Computed values

According to DFT (PBEsol), NbV₃Se₈ (C2/m) has an enthalpy of formation of -0.7 eV/atom. According to DFT (PBEsol), ZnSiPAs (Cc) has an enthalpy of formation of -0.2 eV/atom. According to PW91, a neutral Au vacancy in AuGaO2 (P63/mmc) (32-atom cell, from the pure elements) (remark: doubtful: it includes the strain energy of another functional's geometry) has a defect formation energy of 0.3 eV. According to DFT (PBE), the (112̄0) surface plane of GaAlNAs (R3m) (film thickness 5.3 Å) has a computed smallest direct gap of 0.575 eV. At the PET-MAD-S 1.6 (machine-learned potential) level, Al4P2AsSb (R3m) shows an enthalpy of formation of -0.5 eV/atom. According to DFT (PBEsol), CdSnSi2O7 (C2) has a m_e* of 0.36 m₀. At the rev-vdW-DF2 level, a sheet of MoSSe (P3m1) (4 layers) (remark: doubtful) shows an E_vac − E_CBM of 6.0 eV. At the DFT (PBEsol) level, the (112̄0) surface plane of 15R-ZnS (film thickness 5.7 Å) shows an E_vac − E_CBM of 3.5 eV. As measured, ZnS (cubic, F-43m) has an electron affinity of 3.9 eV (298 K).